At the DFT-r2SCAN level, an O atom (of a hydroxyl; neighbours Zn at 2.05 Å (which has 4 O), In at 2.11 Å (4 O); H at 0.977 Å; 0.98 Å from the defect) at an O vacancy holding two H (charge +2; as one H on metal and a hydroxyl; the missing O was bonded to 4 In; nearest metals In at 1.9 Å, In at 2.2 Å, In at 2.3 Å, In at 2.3 Å and Zn at 3.5 Å) in amorphous oxide of In and Zn in the atomic ratio 1:1 (remark: not checked against measurements; a learned potential made the glass; without the cell's charged background, about 0.2 eV higher per unit of positive charge; with the core hole its sign may differ) shows an initial-state oxygen 1s core-electron binding energy minus its mean value in the film without defects of 1.05 eV and an initial-state oxygen 1s core-electron binding energy minus that of the same atom without the defect of 1.05 eV.
According to rev-vdW-DF2, the reaction cyclo[C(CH3)CH2CHCHCHCH]* → PhMe* + H* on Mo(110) has a stretched C-H bond length in the TS geometry (bond breaking) of 1.43 angstrom, an abs(ν_imag) at the TS, rigid slab of 862 cm-1, a net atomic Bader charges summed over the adsorbate in the transition state of -1.06 e and a change in forward activation energy on including zero-point energy of -0.11 eV.
At the rev-vdW-DF2 level, atomic Cl adsorbed on Co/Si-terminated CoSi(100) precovered with 20.5 Co per nm² (slab cell with a surface area of 1.17 nm²) shows a nearest surface Co distance from adsorbate Cl of 2.22 angstrom.
At the r2SCAN+rVV10 with HSE06 band edges level, substitutional Sb on the Se site in 3R-indium monoselenide (Wyckoff site 3a, coordination number 3 with In ligands, mean distance 2.65 Å, optimal growth conditions for this dopant, elemental-referenced chemical potentials -0.41 eV (Sb) and -1.31 eV (Se)) (remark: not checked against measurements) shows an E_form at the VBM (q = 0) of 1.36 eV, an E_form at the VBM (q = -1) of 1.51 eV and a formation energy (E_F = E_g/2) of 0.93 eV.
According to HSE06 ΔSCF on r2SCAN+rVV10 geometries, a C atom (in C7H10HfN; bonded to H, 2 C and Hf; one of 5 alike) of the adsorbed product of the step O-Hf(C5H5)(NMe2)2* → O-Hf(C5H5)(NMeCH2)* + HNMe2 (earlier: HfCp(NMe2)3 binds at O-H and loses NMe2 as HNMe2) on α-cristobalite SiO2(101) surface with 4.9 single silanol groups per nm² (at a coverage of 0.61/nm²) (remark: its lab check passed, but had no case like this; the product may have lower forms) has a binding energy E_b of the carbon 1s level with respect to the vacuum level of the surface without adsorbates (calibrated to one measured line) of 289.97 eV.
At the r2SCAN-D4//ωB97X-D3(BJ) level, the process e⁻ + InCl2(NH2) → InCl2 + NH2⁻ (dissociative attachment, gas phase) (remark: not checked against measurements) shows a 0 K thermochemical limit for the reaction of 2.15 eV.
According to r2SCAN + Boltzmann transport with a constant relaxation time, tetragonal H2Hf2Pd (space group I4/mmm) (r2SCAN-relaxed structure) (remark: this method missed its lab check on Hall coefficients for a constant mean free path; a component's sign depends on the scattering that is assumed) has a normal Hall coefficient at 295 K (low field along a, negative for n-type conduction) of -1.01 ×10⁻¹⁰ m³/C, a 295 K low-field ordinary Hall coefficient (B along c, electrons negative, holes positive) of 0.554 ×10⁻¹⁰ m³/C and an orientationally averaged weak-field ordinary Hall coefficient at 295 K of -0.491 ×10⁻¹⁰ m³/C.
At the harmonic transition-state theory on rev-vdW-DF2 level, the reaction Me-amd* → CH3NC(CH3)NCH2* + H* on Rh(111) (Me-amd: N,N'-dimethylacetamidinate) (remark: this method missed its lab check on barriers) shows a log10 k_fwd (s⁻¹) at 200 °C of 9.6, a log10 k_fwd (s⁻¹) at 300 °C of 10.2, a log10 k_fwd (s⁻¹) at 400 °C of 10.6 and a 300 °C reverse rate constant per site at unit coverages, log10(k/s⁻¹) of 6.0.
At the rev-vdW-DF2 level, adsorbed acacH (enol) on the bare RuAl(110) surface (coverage 1.00 × 10¹⁴ cm⁻², molecular state) (remark: the same calculation in r2SCAN+rVV10 missed its lab check) shows an adsorption energy E_ads (negative = exothermic) of -1.62 eV.
At the DFT-r2SCAN level, an In atom (bonded to 6 O; 2.60 Å from the defect) at interstitial H (charge +1; as a hydroxyl; nearest metals In at 2.6 Å, In at 2.6 Å, Zn at 2.7 Å, Zn at 2.8 Å and Zn at 3.0 Å) in amorphous oxide of In and Zn in the atomic ratio 2:1 (remark: not checked against measurements; a learned potential made the glass; includes a lasting rearrangement of the glass; without the cell's charged background, about 0.2 eV higher per unit of positive charge; with the core hole its sign may differ) shows an initial-state indium 1s core-electron binding energy minus its mean value in the film without defects of 0.36 eV and an initial-state indium 1s core-electron binding energy minus that of the same atom without the defect of 0.27 eV.
At the harmonic transition-state theory on optB88-vdW//rev-vdW-DF2 level, the reaction Al(CH3CH(CH2)CH3)2Cl* → Al(CH3CH(CH2)CH3)Cl* + CH3CH(CH2)CH3* on Al-terminated θ-CuAl2(001) (remark: the same calculation in rev-vdW-DF2 missed its lab check on barriers) shows a log10 k_fwd (s⁻¹) at 200 °C of 6.1, a log10 k_fwd (s⁻¹) at 300 °C of 7.2, a log10 k_fwd (s⁻¹) at 400 °C of 8.0, a 300 °C reverse rate constant per site at unit coverages, log10(k/s⁻¹) of 5.8 and a common logarithm of the reaction probability per molecule striking the surface from the gas at 300 °C of 0.0.
According to TASK on r2SCAN geometries, InP (F-43m) at a substitutional Cd doping level of 7.3×10²⁰ cm⁻³ (In-site dopant fraction x = 3.7%) (periodic doping, neutral charge state, lattice vectors held at pristine r2SCAN+rVV10 values, SOC off) (remark: the same calculation in HSE06 missed its lab check) has an increase in the optical gap ΔE_g,opt (undoped host, rigid bands, equal hole density) of 0.368 eV, an optical effective mass of the undoped host at the same hole concentration in the rigid-band approximation of 0.500 m0 and a bare plasma energy for the same number of holes in the rigid bands of the undoped host of 1.42 eV.
At the r2SCAN+rVV10 level, layered hexagonal Al0.83Sc0.17N doped with 8.33 cat% In, held flat (stress-free, Al36Sc8In4N48 SQS supercell, one configuration) (remark: not checked against measurements) shows a total energy relative to the wurtzite structure of 183.0 meV per formula unit.
At the DFT-r2SCAN level, an O atom (bonded to 3 In; 2.99 Å from the defect) at interstitial H (charge -1; as a hydroxyl; nearest metals In at 2.6 Å, In at 2.7 Å, In at 2.7 Å, In at 3.2 Å and In at 3.2 Å) in amorphous In2O3 (remark: such values missed their lab check; a learned potential made the glass; it may ionize in a larger cell; metals trap two of the electrons, and in HSE06 such forms are almost never as stable as charge +1; includes a lasting rearrangement of the glass) shows a ¹⁷O quadrupolar coupling constant C_Q of 3.47 MHz and a quadrupolar asymmetry of 0.29.
At the DFT-r2SCAN level, a Ga atom (bonded to 5 O at 1.83 to 2.11 Å) in a-In–Ga–Zn–O with cation ratio In:Ga:Zn = 10:1:1 (sample 2, generated by quenching, no defect introduced) (remark: such values missed their lab check; a learned potential made the glass) shows a ⁷¹Ga C_Q of 16.4 MHz and a quadrupolar asymmetry of 0.47.
At the scalar-relativistic r2SCAN level, an isolated neutral Si–P atom pair (lowest-energy electronic solution found) shows an E(HOMO) at a distance of 0.4 Å of -7.29 eV, an E(HOMO) at a distance of 0.45 Å of -5.36 eV, an E(HOMO) at a distance of 0.5 Å of -5.22 eV, an E(HOMO) at a distance of 0.6 Å of -4.83 eV, an E(HOMO) at a distance of 0.7 Å of -4.37 eV and an E(HOMO) at a distance of 0.8 Å of -3.99 eV.
According to rev-vdW-DF2, ZrSi2 (space group Cmcm) has a ΔH_f of -0.66 eV/atom. As measured, it has a formation enthalpy of -159 kJ/mol (C49, 298 K).
According to CCSD(T)//ωB97X-D3(BJ), the gas-phase dissociative electron attachment e⁻ + Si(OMe) → Si⁻ + OCH3 (remark: not checked against measurements) has a 0 K thermochemical limit for the reaction of 3.14 eV.
According to r2SCAN-D4//ωB97X-D3(BJ), the gas-phase dissociative ionization e⁻ + Rh(Me-amd)(CO) → Rh(Me-amd) + CO⁺ + 2 e⁻ (Me-amd: N,N'-dimethylacetamidinato) (remark: not checked against measurements; a ground state's spin is unsure) has a 0 K thermochemical limit for the reaction of 16.69 eV.
At the HSE06 ΔSCF on r2SCAN+rVV10 geometries level, a C atom (bonded to 3 H and C; one of 2 alike) of intact adsorbed tricarbonyl(2,3-dimethylbutadiene)ruthenium on hydroxylated monoclinic HfO2(-111) surface (2.3 terminal OH/nm², 2.3 bridging OH/nm²) (at a coverage of 0.76/nm²) (remark: not checked against measurements) shows a core-level C 1s binding-energy shift (relative to C bonded to 3 H and C in gaseous Ru(dmbd)(CO)3) of -0.61 eV.
At the a mean-field microkinetic model on r2SCAN+rVV10//rev-vdW-DF2 (worse than guessing on published processes) level, thermal ALD of Ru on Ru(10-15) using Ru(Me-amd)2(CO)2 and H2O (doses: 10 Pa for 2 s then 100 Pa for 10 s, with 5 s purges, Me-amd: N,N'-dimethylacetamidinate) (remark: this model missed its lab check; every site acts as a step edge in the model; the precursor already loosens a ligand as it lands; the model has no sink for the precursor's carbon, so any that stays limits growth; no sign that the precursor is stable) shows an ALD process window, max. temperature (50–400 °C scanned) of 400 °C.
According to r2SCAN+rVV10, tetragonal (P42/nmc) ZrO2 co-doped with Ga on 6.25% and Sc on 6.25% of the cation sites, with compensating vacancies on 3.12% of the O sites (stress-free, Zr28Ga2Sc2O62 SQS supercell, one configuration) has a crystal volume per cation-sublattice site of 32.99 Å3.
According to ωB97M-V//ωB97X-D3(BJ), the gas-phase dissociative ionization e⁻ + aniline → C6H6N (SMILES [NH]c1ccccc1) + H⁺ + 2 e⁻ has a 0 K thermochemical limit for the reaction of 17.34 eV.
At the ωB97M-V//ωB97X-D3(BJ) level, the dissociation of CrO2⁻ into CrO and O⁻ in the gas phase (remark: not checked against measurements; unsure, as CCSD(T) disagrees; the double hybrid and the other functionals disagree) shows a fragmentation energy at 0 K of 6.08 eV.
According to rev-vdW-DF2, SiCl2* → SiCl* + Cl* on Si-terminated TiSi(210) (b < c < a) (remark: this method missed its lab check) has a reaction barrier measured from the adsorbed reactant of 0.14 eV and an apparent activation barrier, referenced to the gas-phase reactant of -2.33 eV.
According to r2SCAN+rVV10, the reaction AlCl* + 2 F* → Al vacancy + AlF2Cl(g) at a top Al atom (originally bonded to 2 O and 2 F) on amorphous-phase Al2O3, θ(F) = 7.2 nm⁻² (1.11 nm² slab cell) (remark: not checked against measurements; one patch of a glass that a learned potential made; the surface is metastable, as it has a lower form) has an E_des(etch product) of 3.30 eV.
According to r2SCAN+rVV10, Al2Me6 adsorbed on bare Cu(111) (coverage 1.14 × 10¹⁴ cm⁻², molecular state) has an energy cost of deforming the surface to its adsorbed geometry of 0.01 eV, a deformation energy of the adsorbate of 0.02 eV, an interaction energy (E_int) of the distorted fragments, adsorbate and surface of -0.75 eV and an adsorption energy contribution from nonlocal vdW correlation of -0.54 eV.
According to rev-vdW-DF2, CH3CH2CH2CH* dissociation to CH3CH2CH2C* + H* at the (111) surface of iridium (remark: this method missed its lab check; the saddle is mainly another motion than the bond's breaking) has a reaction barrier measured from the adsorbed reactant of 0.11 eV.
At the LC-ωPBE-D3(BJ)/SMD//B3LYP-D4 level, the aqueous cleavage of the Si-H bond of SiH(SiH3)2-H (a cluster model of silicon) by OH⁻ with N(CH3)4⁺ (3 additional explicit water molecules, 1 M preassociated etchant, associative pathway) (remark: this method missed its lab check; the change with temperature is unreliable; rough, as its top isn't a saddle) shows a log10 of the per-bond transition state theory rate in s⁻¹ at 80 °C with 1 M preformed etchant complex of 1.0.
At the HSE06 ΔSCF level, an In atom (bonded to 6 O at 2.10 to 2.37 Å; 2.9 Å from the defect's centre; 0.6 Å into the amorphous Al2O3 from the interface) at an O vacancy with added N (charge +2; spin moment 1 μB; 2.5 Å into the amorphous Al2O3 from the interface) in a stack of non-crystalline Al2O3 layer over a non-crystalline InGaZnO4 underlayer (remark: atoms' shifts narrowly missed their lab check; one small model of the interface; the mean of any spin-split line; includes a wider rearrangement of the stack; atoms move off their sites; the band offset between the layers probably has the wrong sign) shows an In 3d chemical shift from the average binding energy in the bulk-like region of the amorphous InGaZnO4 in the absence of the defect of 0.88 eV.
According to r2SCAN+rVV10 on rescaled rev-vdW-DF2 geometries, ferromagnetic Ni(100) with one Ni atom at a depth of 3.4 Å replaced by Al (remark: the same calculation in rev-vdW-DF2 missed its lab check on pure metals) has a ΔE for host + Al(s) → host with Al replacing one Ni + Ni(s, ferromagnetic) of -1.43 eV and an energy of the impurity at this site relative to the same kind of site 5.2 Å deep (negative means more stable here) of 0.05 eV.
At the HSE06 (relaxed in HSE06) + transition-state theory with r2SCAN prefactors level, oxygen vacancy in amorphous indium–gallium–zinc oxide (In:Ga:Zn atomic ratio 1:1:2) (simulation cell of 162 atoms, sample ID 7) (remark: a learned potential made the glass; not checked against measurements; corrected for the glass's own relaxation) shows a log10 D (cm²/s) at 100 °C, q = +2 of -21.1, a log10 D (cm²/s) at 200 °C, q = +2 of -16.8, a log10 D (cm²/s) at 300 °C, q = +2 of -14.2 and a log10 D (cm²/s) at 400 °C, q = +2 of -12.4.